Computed values

reaction Rh(CH2CHCH2)3* + H* → Rh(CH2CHCH2)2* + CH3CHCH2* on the Rh(100) surface | optB88-vdW//rev-vdW-DF2 (remark: this method puts whole depositions too far uphill; a bond is so stretched that an adsorbate may be little more than its pieces) | energy change of the surface reaction, each species adsorbed on its own -0.35 eV
hydroxylated α-cristobalite SiO2(101) with 4.9 single silanols per nm², reaction O-SbCl2* + H → O-SbCl* + HCl (ligand's removal by a hydrogen atom; following O-H* + SbCl3 → O-SbCl2* + HCl; the grafted Sb is bonded to one O of the surface), surface cell area 1.63 nm² | transition-state theory on ωB97M-V//r2SCAN+rVV10 with a CCSD(T) cluster correction (remark: not checked against measurements) | log rate (base 10, s⁻¹ per free site) with the gas at 1 Torr as the initial state, at 100 °C 1.2 | log rate (base 10, s⁻¹ per free site) with the gas at 1 Torr as the initial state, at 200 °C 2.1 | log rate (base 10, s⁻¹ per free site) with the gas at 1 Torr as the initial state, at 300 °C 2.7 | log rate (base 10, s⁻¹ per free site) with the gas at 1 Torr as the initial state, at 400 °C 3.1
amorphous oxide with a metal composition of In:Ga:Zn = 10:1:1, O atom (neighbours Zn at 1.95 Å (which has 4 O), In at 2.18 Å (5 O), In at 2.20 Å (4 O), In at 2.20 Å (5 O); 2.47 Å from the defect) at interstitial H (charge -1; as H on metal; nearest metals In at 1.9 Å, In at 2.0 Å, Zn at 2.5 Å, In at 3.0 Å and In at 3.6 Å) | HSE06 ΔSCF on r2SCAN geometries (remark: not checked against measurements; a learned potential made the glass; usually not the lowest form at this charge; without the cell's charged background, about 0.2 eV higher per unit of positive charge) | O 1s core-level shift (CLS) from the mean O binding energy in the pristine film -0.28 eV
intermediate of the gas-phase ligand exchange Rh(EtCp)(CO)2 + AlCl3 → RhCl(CO)2 + Al(EtCp)Cl2, singlet state, old and new bonds both present | PBE0-D3(BJ)//ωB97X-D3(BJ) (remark: not checked against measurements) | relative enthalpy at 298 K (vs. separated reactants) -35.0 kJ mol⁻¹
In-Zn-O in the amorphous phase (In:Zn at. ratio 1:2), Zn atom (bonded to 4 O; 3.28 Å from the defect) at an O vacancy with one H 3.9 Å away (charge -1; as H on metal; the missing O was bonded to 1 In and 3 Zn; the metals nearest to the vacant site are In at 1.7 Å, Zn at 1.8 Å, In at 2.4 Å, In at 2.5 Å and Zn at 3.2 Å) | HSE06 on r2SCAN geometries (remark: such values missed their lab check; a learned potential made the glass; it may ionize in a larger cell; metals trap two of the electrons, and in HSE06 such forms are almost never as stable as charge +1; includes a lasting rearrangement of the glass) | nuclear quadrupole coupling constant C_Q of ⁶⁷Zn -28.6 MHz
first transition state in the aqueous cleavage of the Si-Si bond of SiH(OSiH3)(SiH3)-SiH3 (a cluster model of silicon's native oxide) by NH2O⁻, 3 further explicit waters, etchant at 1 mol/L, associative path; at this point: Si-O forms and H transfer | ωB97M-V/SMD//B3LYP-D4 | bond order (Wiberg) of the Si–Si linkage to the departing fragment 0.96 | IAO charge on the central Si atom 0.67 e | charge of the departing Si atom in the intrinsic atomic orbital basis 0.35 e | WBI of the forming Si–O bond 0.12
Al(CH2)(CH3)Cl + CHF3 abstraction channel of the gas-phase Al(CH3)2Cl + CF3 reaction | transition-state theory with Eckart tunneling on CCSD(T)//ωB97X-D3(BJ) (remark: this method's rates of abstraction were about tenfold off measurements) | log10(k_∞/cm³ molecule⁻¹ s⁻¹) at 100 °C -19.0 | log10(k_∞/cm³ molecule⁻¹ s⁻¹) at 200 °C -18.2 | log10(k_∞/cm³ molecule⁻¹ s⁻¹) at 300 °C -17.6 | log10(k_∞/cm³ molecule⁻¹ s⁻¹) at 400 °C -17.1
the aqueous oxidation of the Cd-S bond of Cd(OH)(H2O)2-SH (a cluster model of CdS) by Br2, 3 further explicit waters, etchant at 1 mol/L, multistep oxidation | PBE0-D3(BJ)/SMD//B3LYP-D4 (remark: this method missed its lab check; the change with temperature is unreliable; the metal has fewer neighbors than in many solids, so may react far more easily than its film; the metal may hold too few waters; ωB97M-V's barriers on metals are below measured ones) | log₁₀(k_TST/s⁻¹) per bond (80 °C, [etchant] = 1 M) 5.7
clean InAs(110) surface, recoil ejection of In from the surface, In recoil perpendicular to and away from the surface, site 0.72 Å below the outermost atom, 3 In–As surface bonds, cell area 1.57 nm², 0 K | r2SCAN molecular dynamics (remark: not checked against measurements) | estimated final outward KE of ejected In following a recoil of 6.49 eV 0.33 eV | estimated final outward KE of ejected In following a recoil of 7.999 eV 1.95 eV
amorphous In-Ga oxide (In:Ga = 1:5), O atom (neighbours Ga at 1.86 Å (which has 5 O), Ga at 1.87 Å (4 O), In at 2.22 Å (6 O)), defect-free, quenched sample 6, 1 eV broadening, energy scale calibrated to ZnO's measured peak | r2SCAN with a full core hole (remark: such values missed their lab check; a learned potential made the glass) | rising-edge energy at 0.25 Mb in the O K-edge absorption spectrum 532.69 eV | normalized first moment of the O K-edge XAS spectrum over 528–548 eV 538.67 eV | position of the 1st of 3 absorption peaks at the O K edge 534.5 eV | energy of the 2nd of 3 maxima in the oxygen K-edge X-ray absorption spectrum 537.9 eV | O K-edge absorption peak energy (3rd of 3 peaks) 545.2 eV
diamond-cubic Ge (Fd-3m), In_{Ge}-N_{Ge}, at the measured lattice, charge -1, spin 1/2, about C3v symmetry, nucleus: Ge with 1 N at 2.06 Å and 3 Ge at 2.49 to 2.51 Å, with the most spin, mean of 3 alike | PBEsol on HSE06 geometries (remark: the cell is far too small for this state; sensitive to the k-mesh; the isotropic part lacks core polarization) | a_iso(⁷³Ge) -47.0 MHz | uniaxial part (A∥ − A_iso)/2 of the Ge-73 hyperfine tensor -1.58 MHz
hydrolytic Si–N bond cleavage in the silicon nitride model cluster Si(NH2)3–N(SiH3)2 by water with CH₃COOH assistance in the aqueous phase, 3 additional explicit water molecules, 1 M etchant, associative mechanism | ωB97M-V/SMD//B3LYP-D4 (remark: this method missed its lab check; the change with temperature is unreliable; probably overstates the barrier, as another protonated group would leave first; ωB97M-V's Si-N barriers are far below those from measured etch rates) | Gibbs free energy barrier at 80 °C (largest rise from the reactants or any preceding minimum, including off-path minima) 60.9 kJ mol⁻¹ | log₁₀(k_TST/s⁻¹) per bond (80 °C, [etchant] = 1 M) 3.9
a single Nb adatom at a close-packed step of W(110) | r2SCAN+rVV10 (remark: this method missed its lab check on metal adatoms; the slab's magnetism may be an artefact) | E_ad at the lower side of the step edge (isolated-atom reference, negative = stable) -7.163 eV
N(CH3)2* → CH3NCH2* + H* on the Si-terminated Mo5Si3(110) surface | optB88-vdW//rev-vdW-DF2 (remark: the same calculation in rev-vdW-DF2 missed its lab check) | reaction barrier measured from the adsorbed reactant 1.58 eV
C vacancy near the SiO2/4H-SiC interface on the polar faces (model 3), site bound to 4 Si in 4H-SiC, 3.8 Å from interface 1, where its (0001) silicon face meets SiO2 | hybrid DFT (HSE06) (remark: one site in one model; this method missed its lab check) | isotropic 29Si hyperfine splitting constant of the atom bearing the most spin density, in the +1 charge state -168.4 MHz
ZrS2 (P-3m1), 1T, (0001)[-1100] shear, other stresses relaxed | optB88-vdW (remark: not checked against measurements; the indices depend on the axes' setting, which may be turned 180° about c from the usual one) | engineering shear strain γ at the ideal shear strength 12.2 %